Crystal  Symmetry  Theory  Volume [Å³ per atom]
Yb2In3Ga  P3m1  r2SCAN meta-GGA  24.7